Computed values

NaLi7O4 (P-43m) by PBE+D3(BJ) => average electron effective mass 0.61 m_e
Li2SO4 (Fddd) by GGA-PBEsol => average electron effective mass 0.62 m_e
tetragonal Mg₃F₂Br₄ (I4/mmm), +2.4% biaxial strain in the (001) plane by RPBE => average electron effective mass 0.38 m_e
hexagonal CsBa₂PCl₂ (P-6m2) by LDA => average electron effective mass 0.42 m_e
rutile germania (P4₂/mnm), at 8 GPa by PBE+D3(BJ) => average electron effective mass 0.24 m_e
tetragonal potassium tetrachloroplatinate(II) (K₂PtCl₄) (P4/mmm) by optB88-vdW (remark: doubtful) => average electron effective mass 1.14 m_e
cubic Cs₂LiYF₆ (Fm-3m) by r²SCAN => average electron effective mass 0.46 m_e
AuInS3 (C2/c) by PBE+D3(BJ) => average electron effective mass 0.51 m_e